Simulation summary

compound  space group  case  theory  remark  result
fluorite CoSi₂ Σ17 (1 5̄ 5)/(7̄ 1̄ 1) asymmetric 61.9° grain boundary doped with interstitial carbon  -  site no. 2 of 107 in order of increasing energy from a machine-learning potential, 0.99 solutes per nm²  RPBE  not checked against measurements; may depend on the cell's size  segregation energy ΔE_seg from the energetically preferred site in bulk CoSi₂ (negative = attractive) -0.99 eV
amorphous InGaZnO₄ cooled from the melt at 3 K/ps  -  O atom (bonded to 2 In and 1 Zn; 3.75 Å from the defect) at interstitial H (charge -1; as H on metal; nearest metals Zn at 1.8 Å, Zn at 2.0 Å, Ga at 2.0 Å, Ga at 2.8 Å and Zn at 3.1 Å)  LAK on r2SCAN geometries  such values missed their lab check; a learned potential made the glass; usually not the lowest form at this charge  ¹⁷O NMR quadrupolar coupling parameter C_Q 4.86 MHz
MoO₂(NH₂)Br* → MoO₂(NH₂)* + Br* on the Mo/N-terminated β-Mo₂N(001) surface  -  -  RPBE//rev-vdW-DF2  this method puts whole depositions too far uphill  reaction energy E_rxn, non-interacting separate adsorbates 0.28 eV
zinc-blende GaAs  F4̄3m, No. 216  antisite arsenic on the gallium sublattice (As_Ga), net charge +1, spin state S = 1/2, defect symmetry ~Td  DD-PBE0 on HSE06 geometries  -  N↑ − N↓ summed over all As atoms 0.84 electrons; N↑ − N↓ summed over all Ga atoms 0.16 electrons